{"formula": "Cr5Sr9O18", "sg": "Cmc21, orthorhombic", "xc": "r2SCAN+U shifted to the HSE06 gap", "n (E ∥ a, λ = 589 nm)": 2.13, "refractive index for 589 nm light polarised parallel to the b-axis": 2.11, "refractive index nc at 589 nm": 2.10}
{"formula": "Ga2ZnAuCa", "sg": "Imm2, orthorhombic", "xc": "r²SCAN", "bulk resistivity times mean free path along the axis where the product is largest [×10⁻¹⁶ Ω m²]": 12.2}
{"formula": "SnIrNi2", "sg": "P4/mmm, tetragonal", "case": "iridium-193 Mössbauer spectra", "xc": "r²SCAN", "Ir IS vs. Ir metal [mm/s]": -0.42}
{"formula": "SnGa4Ag3Ba2", "sg": "P-4m2, tetragonal", "xc": "r²SCAN", "K0 [GPa]": 55}
{"formula": "La2Se5", "sg": "Cmcm", "xc": "r2SCAN+rVV10", "heat of formation [eV per atom]": -1.68}
{"formula": "PaNaOS2", "sg": "Cmcm, orthorhombic", "xc": "r²SCAN", "electron effective mass along c [m_e]": 3.9, "electron effective mass along [010] [m_e]": 9.1, "electron effective mass along a [m_e]": 9.7}
{"formula": "Au2SeBr3", "sg": "P-1, triclinic", "xc": "r2SCAN+rVV10", "electron effective mass me* at 10° to [011] [m_e]": 0.23, "electron effective mass me* at 15° to [1−11] [m_e]": 0.90, "electron effective mass me* at 9° to [110] [m_e]": 9.9}
{"formula": "HgMnGa4Se8", "sg": "C2", "xc": "r2SCAN+rVV10 shifted to the HSE06 gap", "refractive index for 589 nm light polarised parallel to the b-axis": 2.89, "refractive index nearly perpendicular to (100) at a wavelength of 589 nm": 2.93, "refractive index nc at 589 nm": 2.95}
{"formula": "Al11RhMg17", "sg": "Cm, monoclinic", "xc": "r²SCAN", "volume [Å³ per atom]": 19.3}
{"formula": "MgAg2Cl6", "sg": "P21/c, monoclinic", "xc": "r2SCAN+rVV10", "average Bader charge of Ag [e]": 0.85, "average Bader charge of Mg [e]": 1.74, "average Bader charge of Cl [e]": -0.57}
{"formula": "PtAsS", "sg": "Pca21, orthorhombic", "xc": "r²SCAN", "electron occupation of the 3p subshell per sulfur atom": 4.4, "occupied S 3p band centre relative to EF [eV]": -5.00}
{"formula": "Fe3V4Y2C3", "sg": "C2/c, monoclinic", "xc": "r²SCAN", "Vzz(Y) [×10²¹ V/m²]": -2.40, "ηQ(Y)": 0.79}